First-principles data

When the (100) surface of Mg2CdS2Se (space group Cmc21) (12.3 Å film) is calculated with HISS, the electron affinity is 3.16 eV.
We ran DFT (PBEsol) on a (100)-oriented surface of Bi2ZnBa2 (space group Cmc21) (film thickness 7.3 Å) and found that its electron affinity is 3.08 eV.
When a (100)-oriented surface of SnSrRb2Te4 (space group I-42m) (film thickness 13.0 Å) is calculated with DFT (r2SCAN), the electron affinity is 3.88 eV.
When a (11-20)-oriented surface of HgCdMg2Te4 (space group P3m1) (film thickness 9.2 Å) is calculated with HISS, the electron affinity is 3.52 eV.